First-principles data

CoNi2Au6Ga6 [R3] by HSE06 (remark: doubtful: it includes the strain energy of another functional's geometry) -> E_mix (ref. CoAu2Ga2 and NiAu2Ga2, both P3m1) 82.86 meV atom⁻¹
CaLu2O4 [Fd-3m], neutral Ca-on-Lu antisite, 28-atom cell, from the pure elements by r²SCAN -> formation energy 4.12 eV
AgBi2S3Cl(010) surface [P21/m], 7.9 Å film by LDA -> electron affinity 4.43 eV
La2O(110) surface [P4/mmm], 5.1 Å film by r²SCAN+SOC -> density of states within about 0.2 eV of the Fermi energy 0.812 states/eV per atom
CsCl-type VRu, Fe_V center, 6.25% Fe by r²SCAN -> density of states within about 0.4 eV of the Fermi energy 0.954 states/eV per atom, degree of spin polarisation around EF 51.55 %, net spin magnetisation per cell 14.3 μB, largest single-site spin moment (m_max) 3.206 μB
MnAu8Cu2(110) surface [C2/m], 7.7 Å film by AM05 -> density of states within about 0.2 eV of the Fermi energy 0.360 states/eV per atom, degree of spin polarisation around EF -12.23 %, largest single-site spin moment (m_max) 4.078 μB
Hg8N4I3Cl [P-3m1] by HSE06 (remark: doubtful: the cell and its end members may not have kept one structure) -> E_mix (ref. Hg2NCl and Hg2NI, both P63/mmc) 1.849 meV atom⁻¹
InGa5P2As4 [Cm], Ga_As^× center (site 2 of 4), 36-atom cell by r²SCAN (remark: doubtful) -> net spin magnetisation per cell 0.250 μB, largest single-site spin moment (m_max) 0.036 μB
BaCu2GaS4(100) surface [I-42m], 15.8 Å film by GGA-PBEsol (remark: doubtful: the cell's symmetry or starting geometry may have kept it from a lower structure) -> surface energy per unit area 0.37 J/m²
Sc4CNO2 [I4/mmm], Zr substituting for Sc (next to 1 C, 1 N and 4 O), 1 in 16 by GGA-PBEsol -> density of states within about 0.4 eV of the Fermi energy 0.210 states/eV per atom
Mg4HfAg5(101) surface [P4/mmm], 9.4 Å film by GGA-PBEsol -> density of states within about 0.2 eV of the Fermi energy 0.511 states/eV per atom
PbRuO3 [P21/m] by HSE06+D3 -> calculated band-gap energy 1.14 eV
alpha-Sr2VO4 [I4/mmm], Cl_O center (next to 1 V), 1 in 20 by GGA-PBEsol -> density of states within about 0.4 eV of the Fermi energy 0.286 states/eV per atom, degree of spin polarisation around EF 73.96 %, net spin magnetisation per cell 5.276 μB, largest single-site spin moment (m_max) 0.822 μB
La2AgCu(110) surface [P4/mmm], 13.1 Å film by WC (remark: doubtful: it includes the strain energy of another functional's geometry) -> surface energy per unit area 0.89 J/m²
Eu2Zn4Si3Ge [Amm2] by r²SCAN -> density of states within about 0.4 eV of the Fermi energy 0.465 states/eV per atom, degree of spin polarisation around EF 54.65 %, largest single-site spin moment (m_max) 6.491 μB
ZrFeSb(11-20) surface [P63mc], 6.5 Å film by HSE06 -> calculated band-gap energy 0.00 eV